Computed values

Al6PAs5 (Pm) was studied in DFT (LDA), where its calculated largest Eg near the Fermi energy equals 1.386 eV and its calculated highest occupied to lowest unoccupied eigenvalue gap equals 1.386 eV.

Within DFT-PBE, Ge substituting for As in In4P3As (R3m) (1 in 4) is found to have a cell parameter a of 4.232 Å, a lattice parameter c of 41.86 Å, an average of the 4 shortest interatomic distances from the doping site of 2.628 Å and an atomic volume change ΔΩ/Ω0 of 0.062 %.